Calculated properties

Task: estimate the PET-OMat-S (machine-learned potential) result for Hf$_3$NbO$_8$ [P-4m2] (ε$_{biax}$ = +2% in the (001) plane, all other strains zero).
Answer: strain energy 15.31 meV atom⁻¹ and half-trace of the in-plane stress tensor (compression negative) 10.57 GPa

Q: What does PBE give for Cd$_6$S$_3$Se$_2$Te [P3m1] (+1.5% (0001) biaxial strain)?
A: The strain energy is 2.806 meV atom⁻¹ and the half-trace of the in-plane stress tensor (compression negative) is 1.121 GPa.